Simulation summary

1. ReFeP [Pnma]: DFT-r2SCAN formation energy from the elements -0.09 eV/atom
2. LiSO$_{3}$F [C2/m]: DFT-r2SCAN formation energy from the elements -1.92 eV/atom
3. La$_{3}$In [P6$_{3}$/mmc]: DFT-r2SCAN formation energy from the elements -0.39 eV/atom
4. Nb$_{4}$IrB$_{4}$ [C2/m]: DFT-PBE formation energy from the elements -0.74 eV/atom
5. LiMn2TeO6 [Pc]: DFT-PBE formation energy from the elements -1.51 eV/atom
6. DyNi4In intermetallic [F-43m, no. 216]: DFT-PBE formation energy from the elements -0.39 eV/atom
7. K$_{2}$PdP$_{2}$ [Cmcm], no spin: DFT-r2SCAN formation energy from the elements -0.42 eV/atom
8. Ti$_{2}$Ni$_{2}$InSb [R3m]: DFT-r2SCAN formation energy from the elements -0.54 eV/atom